Simulation summary

Compound	Space group	System	Theory	Calculated band gap [eV]
Ga2Mg2S5	-	2D sheet, two layers, turned 180°, S over S	r²SCAN+D4	1.89
InSmTe2	R-3m	-	HSE06	0.00
CeAgOS	P4/nmm	-	PBEsol	0.00
BiNiSbSn	Pm	1 + 1 superlattice	HSE06	0.00
FeHf2Ni2RuV2	Pmm2	1 + 1 superlattice	PBEsol	0.00
BCNi2Rh4Sc2	P4/mmm	1 + 1 superlattice	r²SCAN	0.00
ordered TaTeSe1.5S1.5	Pm	1 + 1 superlattice	TASK	0.00
ordered AlSb0.5As0.5	P-6m2	1 + 1 superlattice	r²SCAN	0.00
AsB2P	P-4m2	2 + 2 superlattice	HSE06	1.63
AgAsGa3PSe2	Pmm2	1 + 1 superlattice	r²SCAN	0.69
ordered YAgSi0.5Ge0.5	P-6m2	1 + 1 superlattice	LDA	0.00
AlSc2	P63/mmc	-	revTPSS	0.00